Sr2PdInO6 [P21/c] by r2SCAN meta-GGA -> site moments (Pd) 0.28 μB
TiMn₅Al₄ [P4/mmm] by r2SCAN meta-GGA -> site moments (Ti) -1.06 μB
Ca₅InAl₂ [I4/mcm] by r2SCAN meta-GGA -> site moments (In) -0.06 μB
Sc₂WCo₅B₂ [P4/mbm] by r2SCAN meta-GGA -> site moments (Sc) -0.19 μB, site moments (W) 0.19 μB, site moments (B) -0.05 μB
K₂Sr₂PuO₆ [C2/m] by r2SCAN+U -> site moments (Pu) 2.15 μB
Ni₃RuPt₁₂ [P4/mmm] by r2SCAN meta-GGA -> site moments (Ru) 1.89 μB
Bi₂CuTiS₅ [Cmc2₁] by r2SCAN+rVV10 -> site moments (Ti) 0.28 μB
CoPt₄Zn [P4/mmm] by r2SCAN meta-GGA -> site moments (Co) 2.26 μB